We ran PBEsol on Ti3VO6 (Pm) (-2% uniaxial strain parallel to [010]) and found that its lattice constant a is 4.883 Å, its lattice constant b is 2.845 Å, its lattice constant c is 7.685 Å, its density is 4.670 g/cm³, its mean distance to the nearest neighbour is 1.973 Å and its shortest distance from O to its first shell of neighbours is 1.915 Å. We ran PET-OMat-S (machine-learned potential) on Sr3CoFe2O6 (P4/mmm) and found that its volume is 14.2 Å³ per atom.